At the PET-OMat-S (machine-learned potential) level, InGa₅PAs₅ (#8) shows a shear modulus (VRH average) of 35.78 GPa, an isotropic Young's modulus in the Voigt–Reuss–Hill (VRH) scheme of 89.13 GPa, a Γ-point frequency of the computational cell's topmost phonon branch of 324.9 cm^-1, a Poisson's ratio (Voigt–Reuss–Hill average) of 0.245, a Vickers hardness (empirical model) of 5.403 GPa and a polycrystalline longitudinal sound velocity of 4.624 km s⁻¹. At the r2SCAN level, a neutral zinc vacancy (site 1 of 2) in Mg₃CdZn₂S₆ (#160) (calculated in a cell of 48 atoms) shows a total spin moment ms of the cell of 1.97 Bohr magnetons and a largest single-site spin moment (m_max) of 0.422 Bohr magnetons.